{"compound": "bixbyite In2O3", "space_group": "Ia-3", "system": "Te on O's site, charge +1, spin 1/2, about C1 symmetry, nucleus: In with 6 O at 2.16 to 2.21 Å, 5.2 Å from the atom with the most spin", "method": "hybrid DFT (HSE06)", "remark": "this charge is never the stable one; the isotropic part lacks core polarization", "isotropic hyperfine coupling constant a_iso for ¹¹⁵In [MHz]": 45.3, "¹¹⁵In dipolar hyperfine coupling T (A∥ = A_iso + 2T) [MHz]": 1.51}